Relaxed structures from a DFT study of Hf on Si's site near the interface of monoclinic HfO2(001) on amorphous SiO2

They can include metastable forms and reference structures, such as a clean host or a free molecule. Learned potentials proposed many of the starting structures, and made any amorphous part.

A periodic cell (Hf51O178Si38, charge -1, net moment 1 μB), relaxed in HSE06:
267
Lattice="11.4649 0 0 0.1224 11.5557 0 0 0 26.6217" pbc="T T T"
O 10.571 1.717 0.102
O 0.476 4.098 0.103
O 2.825 8.601 0.086
O 7.91 8.77 0.093
O 1.134 6.714 0.203
O 3.568 11.146 0.22
O 6.144 4.048 0.307
O 9.608 5.295 0.538
O 0.557 9.289 0.547
O 7.461 0.292 0.578
O 2.82 2.397 0.695
Hf 5.69 11.38 0.659
O 5.429 7.003 0.769
Hf 3.514 6.773 0.949
Hf 9.969 9.008 0.948
Hf 0.825 2.262 1.238
Hf 7.725 4.47 1.25
Hf 9.14 0.791 1.367
Hf 4.653 3.159 1.378
Hf 0.102 5.585 1.603
Hf 2.416 10.064 1.564
O 1.209 0.292 1.739
Hf 6.797 7.981 1.685
O 8.329 2.688 1.815
O 3.624 4.92 1.8
O 5.854 9.736 1.913
O 10.594 7.352 2.008
O 5.447 1.439 2.342
O 10.121 10.69 2.374
O 7.729 6.173 2.464
O 0.899 3.836 2.599
O 3.294 8.349 2.577
O 8.593 8.68 2.719
O 10.813 1.743 2.76
O 6.327 4.029 2.843
O 1.674 6.304 2.814
O 3.82 10.936 2.877
O 10.29 5.119 3.249
O 8.127 0.551 3.263
O 3.585 2.886 3.306
O 1.238 9.734 3.302
O 5.884 7.58 3.51
Hf 0.213 0.003 3.624
Hf 7.144 2.286 3.67
Hf 2.613 4.635 3.7
Hf 9.475 6.975 3.704
Hf 4.835 9.351 3.767
Hf 3.963 1.053 4.039
Hf 1.762 7.938 4.133
Hf 8.661 10.312 4.081
Hf 10.855 3.35 4.154
Hf 6.31 5.686 4.177
O 1.921 0.818 4.407
O 8.844 3.031 4.519
O 4.317 5.414 4.5
O 6.655 10.032 4.478
O 11.216 7.562 4.569
O 5.861 1.319 5.036
O 10.538 10.561 5.035
O 1.302 3.635 5.131
O 8.206 5.933 5.128
O 3.635 8.253 5.175
O 11.145 1.472 5.351
O 6.594 3.784 5.4
O 2.056 6.075 5.42
O 8.945 8.387 5.379
O 4.387 10.718 5.39
O 3.594 2.017 5.938
O 1.359 8.962 5.942
O 8.281 11.312 5.92
O 10.491 4.383 5.967
O 5.954 6.598 6.071
Hf 1.586 1.743 6.282
Hf 8.476 4.057 6.339
Hf 10.848 8.622 6.334
Hf 6.288 10.966 6.3
Hf 3.927 6.362 6.375
Hf 9.903 0.422 6.7
Hf 5.313 2.752 6.713
Hf 0.767 5.062 6.786
Hf 7.697 7.35 6.79
Hf 3.104 9.656 6.751
O 2.123 11.44 7.043
O 8.968 2.238 7.141
O 4.355 4.53 7.145
O 6.72 9.13 7.12
O 11.306 6.856 7.239
O 10.873 10.284 7.644
O 6.208 1.056 7.666
O 1.649 3.357 7.73
O 8.569 5.659 7.777
O 4 7.962 7.781
O 0.101 1.294 7.957
O 7.021 3.628 7.998
O 2.446 5.922 8.046
O 9.354 8.196 8.042
O 4.787 10.521 7.954
O 8.82 0.081 8.521
O 2.01 9.306 8.524
O 4.289 2.439 8.555
O 11.152 4.709 8.627
O 6.667 7.039 8.693
Hf 7.911 1.873 8.897
Hf 5.67 8.809 8.945
Hf 1.086 11.116 8.87
Hf 3.322 4.209 8.971
Hf 10.232 6.514 9.064
Hf 4.705 0.601 9.287
Hf 0.162 2.895 9.373
Hf 7.101 5.207 9.428
Hf 9.377 9.837 9.354
Hf 2.493 7.556 9.452
O 2.706 0.264 9.668
O 7.395 9.535 9.744
O 9.638 2.439 9.873
O 5.095 4.902 9.864
O 0.529 7.106 9.926
O 11.253 10.134 10.202
O 6.588 0.842 10.26
O 2.021 3.18 10.315
O 8.959 5.379 10.401
O 4.425 7.739 10.4
O 7.335 3.293 10.531
O 5.143 10.228 10.527
O 0.466 0.993 10.552
O 2.833 5.601 10.641
O 9.695 7.908 10.742
O 4.32 1.621 11.076
O 2.112 8.832 11.117
O 8.973 10.95 11.146
O 11.254 3.875 11.256
Hf 2.323 1.211 11.524
O 6.716 6.123 11.528
Hf 9.218 3.63 11.577
Hf 4.714 5.928 11.624
Hf 7.066 10.455 11.61
Hf 0.118 8.245 11.711
Hf 6.131 2.2 11.791
Hf 10.76 11.528 11.83
Hf 3.851 9.466 11.903
Hf 1.558 4.589 12.027
Hf 8.414 7.029 12.386
O 7.532 8.76 12.393
O 3.026 11.144 12.35
O 5.013 3.86 12.492
O 1.465 6.872 12.583
O 11.031 9.835 12.711
O 9.642 1.648 12.794
O 2.544 2.891 12.85
O 7.207 0.674 12.881
O 7.619 3.073 13.035
O 4.009 7.71 13.006
O 9.353 4.94 13.084
O 5.458 10.509 13.1
O 0.694 0.654 13.156
O 10.487 7.067 13.185
O 3.291 5.389 13.275
Si 3.999 3.111 13.541
O 4.787 1.607 13.602
Si 8.254 1.708 13.636
Si 2.722 6.881 13.592
O 0.478 4.773 13.653
Si 10.591 5.573 13.932
Si 5.037 0.063 14.238
O 1.617 9.825 14.274
O 8.071 6.911 14.372
Si 0.829 11.278 14.465
O 3.891 3.511 15.059
O 2.318 7.409 15.072
O 10.788 11.006 15.052
O 3.926 11.082 15.089
O 8.209 1.693 15.26
O 6.144 0.266 15.385
O 10.412 5.359 15.53
Si 1.633 8.803 15.542
O 8.984 9.077 15.559
O 1.503 0.405 15.725
Si 8.239 7.636 15.78
O 11.555 8.643 15.967
Si 10.365 9.758 16.004
Si 6.902 1.405 16.223
Si 2.899 11.142 16.314
O 6.012 2.76 16.426
O 6.792 7.85 16.443
Si 4.615 3.597 16.484
O 2.47 9.608 16.684
O 4.779 5.176 16.756
O 9.036 6.854 16.985
Si 10.264 5.813 17.068
O 3.555 2.985 17.524
O 10.235 10.322 17.492
O 3.404 0.342 17.581
O 0.156 6.537 17.566
O 4.581 7.732 17.634
O 7.231 0.801 17.681
Si 6.087 8.342 17.79
O 6.336 9.927 17.849
Si 4.212 6.173 17.906
O 2.634 6.018 18.101
O 10.041 4.632 18.197
Si 3.098 1.716 18.393
O 1.524 1.749 18.719
Si 7.056 11.105 18.695
Si 1.21 6.343 18.765
Si 10.079 10.583 19.061
O 4.988 5.686 19.232
O 6.617 7.752 19.216
O 10.774 0.363 19.423
O 8.485 10.708 19.357
O 4.013 1.756 19.705
Si 10.734 4.351 19.67
O 0.695 5.118 19.682
O 1.301 7.671 19.654
O 5.982 11.421 19.847
Si 0.406 1.457 19.859
O 10.739 9.367 19.898
O 11.016 2.809 20.019
Si 6.131 6.461 20.06
O 7.401 5.511 20.284
O 1.807 10.091 20.408
Si 0.708 8.895 20.499
Si 4.844 0.787 20.689
O 9.818 4.902 20.883
O 1.21 0.958 21.19
Si 8.345 5.031 21.503
O 5.434 6.799 21.489
Si 2.227 11.185 21.544
O 3.827 11.481 21.474
O 5.846 1.676 21.574
O 5.245 4.166 21.924
O 7.786 3.585 22.022
O 0.507 8.487 22.052
Si 6.301 3.006 22.347
Si 5.017 5.645 22.552
O 8.292 6.17 22.671
O 1.807 10.521 22.967
O 3.528 5.749 23.105
Si 0.715 9.371 23.402
O 6.005 5.743 23.824
O 10.754 9.957 23.846
O 6.215 2.613 23.917
Si 7.379 6.54 23.978
O 3.691 1.523 24.16
O 7.032 8.079 24.256
O 9.766 0.793 24.379
O 1.707 4.582 24.416
O 8.228 10.276 24.427
O 11.225 2.91 24.458
Si 3.206 5.126 24.58
O 1.237 8.437 24.611
Si 9.705 10.785 24.749
Si 4.869 2.443 24.783
O 10.707 5.438 24.766
O 4.171 3.886 24.975
O 0.848 0.509 25.068
Si 11.022 1.47 25.145
Si 0.309 4.278 25.103
O 8.149 5.973 25.283
Si 7.237 9.329 25.281
O 3.417 6.201 25.706
O 5.933 10.14 25.715
Hf 2.644 1.038 25.778
Si 9.684 6.173 25.772
O 10.133 7.687 25.987
Si 1.317 8.201 26.202
O 5.064 1.733 26.259
O 9.907 10.696 26.364

A periodic cell (Hf51O178Si38, charge -2), relaxed in HSE06:
267
Lattice="11.4649 0 0 0.1224 11.5557 0 0 0 26.6217" pbc="T T T"
O 2.893 8.516 0.011
O 10.298 1.979 0.134
O 7.928 8.851 0.136
O 1.154 6.684 0.169
O 6.066 4.063 0.321
O 7.581 0.438 0.439
O 9.6 5.303 0.509
O 0.561 9.187 0.549
O 3.881 11.262 0.537
O 2.749 2.313 0.653
O 5.486 7.025 0.686
Hf 5.86 11.385 0.688
Hf 3.582 6.733 0.883
Hf 10.013 9.028 0.991
Hf 0.782 2.254 1.114
Hf 7.673 4.466 1.235
Hf 4.579 3.088 1.342
Hf 9.146 0.834 1.43
Hf 2.405 10.144 1.362
Hf 0.108 5.569 1.56
O 1.152 0.328 1.7
Hf 6.821 7.981 1.69
O 3.618 4.898 1.809
O 8.284 2.72 1.886
O 10.589 7.323 1.996
O 5.931 9.76 1.958
O 5.475 1.439 2.354
O 7.735 6.164 2.446
O 10.102 10.692 2.417
O 0.892 3.778 2.51
O 3.319 8.266 2.544
O 10.819 1.739 2.735
O 8.61 8.659 2.744
O 1.615 6.255 2.833
O 6.308 4.045 2.854
O 3.746 10.882 2.98
O 10.3 5.094 3.23
O 1.222 9.718 3.22
O 8.066 0.531 3.26
O 3.557 2.841 3.278
O 5.87 7.547 3.475
Hf 0.363 11.521 3.588
Hf 7.112 2.302 3.676
Hf 2.611 4.612 3.67
Hf 9.489 6.946 3.697
Hf 4.8 9.334 3.74
Hf 3.949 1.013 4.036
Hf 10.852 3.328 4.119
Hf 1.772 7.952 4.051
Hf 8.647 10.302 4.09
Hf 6.299 5.683 4.164
O 1.908 0.799 4.425
O 8.846 3.003 4.533
O 4.309 5.379 4.506
O 6.647 9.987 4.508
O 11.216 7.559 4.554
O 10.533 10.55 5.04
O 5.842 1.299 5.052
O 1.285 3.62 5.094
O 8.198 5.916 5.12
O 3.623 8.235 5.164
O 11.132 1.468 5.349
O 6.59 3.761 5.403
O 2.053 6.057 5.418
O 8.947 8.369 5.391
O 4.39 10.697 5.423
O 3.578 2.019 5.934
O 10.488 4.385 5.95
O 1.36 8.981 5.893
O 8.276 11.316 5.921
O 5.946 6.602 6.062
Hf 1.572 1.734 6.267
Hf 8.48 4.042 6.323
Hf 10.861 8.621 6.307
Hf 6.281 10.948 6.297
Hf 3.913 6.353 6.355
Hf 9.903 0.413 6.684
Hf 5.301 2.734 6.704
Hf 3.095 9.643 6.731
Hf 0.761 5.06 6.754
Hf 7.695 7.34 6.779
O 4.357 4.525 7.15
O 6.73 9.122 7.141
O 2.123 11.437 7.053
O 8.975 2.234 7.153
O 11.308 6.854 7.233
O 10.87 10.279 7.642
O 6.203 1.051 7.676
O 1.64 3.361 7.715
O 8.566 5.654 7.773
O 3.994 7.958 7.777
O 0.098 1.288 7.958
O 7.02 3.621 7.998
O 2.441 5.919 8.042
O 9.351 8.187 8.05
O 4.787 10.509 7.969
O 8.812 0.071 8.519
O 1.987 9.288 8.506
O 4.274 2.426 8.554
O 11.141 4.702 8.618
O 6.657 7.024 8.692
Hf 7.908 1.865 8.888
Hf 5.667 8.8 8.939
Hf 1.083 11.106 8.859
Hf 3.316 4.203 8.954
Hf 10.231 6.508 9.048
Hf 4.703 0.59 9.281
Hf 9.371 9.831 9.341
Hf 0.155 2.893 9.357
Hf 7.1 5.195 9.411
Hf 2.488 7.549 9.433
O 2.705 0.239 9.68
O 7.393 9.516 9.758
O 9.636 2.43 9.882
O 5.093 4.893 9.864
O 0.524 7.103 9.922
O 11.243 10.123 10.201
O 6.584 0.831 10.264
O 2.012 3.17 10.308
O 8.95 5.374 10.399
O 4.414 7.728 10.399
O 0.463 0.985 10.547
O 7.331 3.286 10.528
O 5.143 10.218 10.533
O 2.825 5.591 10.631
O 9.69 7.897 10.752
O 4.316 1.615 11.078
O 2.105 8.842 11.105
O 8.967 10.949 11.144
O 11.25 3.879 11.251
Hf 2.319 1.204 11.515
O 6.712 6.129 11.54
Hf 9.215 3.634 11.569
Hf 4.712 5.927 11.607
Hf 7.064 10.447 11.608
Hf 0.113 8.249 11.698
Hf 6.13 2.195 11.782
Hf 10.752 11.527 11.818
Hf 3.838 9.469 11.896
Hf 1.556 4.585 12.012
Hf 8.417 7.03 12.382
O 7.543 8.762 12.412
O 3.027 11.148 12.369
O 5.011 3.852 12.485
O 1.462 6.877 12.568
O 11.033 9.84 12.712
O 9.64 1.644 12.797
O 2.539 2.888 12.844
O 7.202 0.673 12.883
O 7.616 3.074 13.031
O 3.999 7.727 13.012
O 9.359 4.938 13.091
O 5.458 10.503 13.101
O 0.685 0.653 13.151
O 10.492 7.07 13.189
O 3.292 5.396 13.26
Si 3.996 3.106 13.529
O 4.777 1.601 13.608
Si 8.25 1.709 13.63
O 0.486 4.778 13.65
Si 2.715 6.883 13.579
Si 10.599 5.577 13.931
Si 5.029 0.055 14.233
O 1.608 9.815 14.271
O 8.09 6.919 14.383
Si 0.819 11.269 14.451
O 3.898 3.529 15.042
O 2.301 7.396 15.065
O 10.78 11.004 15.052
O 3.926 11.063 15.093
O 8.199 1.698 15.256
O 6.134 0.262 15.385
O 10.434 5.37 15.537
Si 1.619 8.791 15.535
O 8.968 9.094 15.606
O 1.497 0.394 15.713
Si 8.243 7.636 15.792
O 11.54 8.639 15.963
Si 10.364 9.766 16.018
Si 6.894 1.402 16.216
Si 2.888 11.127 16.305
O 5.997 2.751 16.435
Si 4.603 3.593 16.476
O 6.792 7.82 16.458
O 2.456 9.594 16.68
O 4.769 5.168 16.772
O 9.049 6.858 16.996
Si 10.282 5.824 17.074
O 3.521 2.973 17.49
O 10.279 10.347 17.505
O 3.386 0.327 17.577
O 0.165 6.559 17.584
O 4.582 7.727 17.647
O 7.239 0.793 17.67
Si 6.093 8.328 17.802
O 6.354 9.912 17.846
Si 4.211 6.168 17.922
O 2.634 6.023 18.124
O 10.06 4.644 18.206
Si 3.089 1.708 18.378
O 1.521 1.742 18.728
Si 7.066 11.099 18.685
Si 1.215 6.371 18.788
Si 10.093 10.598 19.073
O 4.987 5.679 19.245
O 6.614 7.743 19.232
O 8.495 10.707 19.349
O 10.77 0.383 19.462
O 4.031 1.768 19.668
Si 10.739 4.375 19.689
O 0.693 5.156 19.713
O 1.319 7.706 19.665
O 5.989 11.417 19.829
Si 0.411 1.474 19.882
O 10.752 9.383 19.912
O 11.033 2.834 20.033
Si 6.126 6.454 20.081
O 7.395 5.502 20.298
O 1.814 10.131 20.428
Si 0.725 8.928 20.518
Si 4.861 0.804 20.662
O 9.813 4.92 20.894
O 1.223 0.993 21.215
O 3.841 11.503 21.438
O 5.87 1.711 21.512
Si 8.34 5.032 21.523
O 5.423 6.805 21.502
Si 2.247 11.221 21.565
O 7.81 3.579 22.046
O 5.293 4.189 21.95
O 0.542 8.535 22.07
Si 6.32 3 22.36
Si 5.01 5.657 22.58
O 8.264 6.175 22.68
O 1.835 10.584 23.008
O 3.505 5.725 23.09
Si 0.792 9.375 23.444
O 6.218 2.532 23.9
O 5.97 5.815 23.864
O 10.869 9.989 23.937
Si 7.369 6.576 23.994
O 3.903 1.036 24.135
O 1.601 4.546 24.252
O 7.106 8.134 24.253
O 9.913 0.8 24.364
O 10.811 3.193 24.399
Si 3.139 4.958 24.494
O 8.354 10.309 24.48
O 1.278 8.337 24.57
Si 4.844 2.221 24.712
O 4.003 3.606 24.663
O 10.738 5.68 24.747
Si 9.824 10.818 24.833
Si 0.218 4.413 25.019
Si 10.807 1.813 25.207
O 8.125 5.988 25.293
Si 7.31 9.378 25.292
O 0.882 1.472 25.573
O 3.43 5.886 25.733
O 6 10.187 25.685
Hf 2.766 0.732 25.78
Si 9.652 6.249 25.79
O 10.055 7.767 26.007
Si 1.365 8.173 26.175
O 5.095 1.742 26.262
O 10.027 10.775 26.438
O 0.474 4.123 26.615
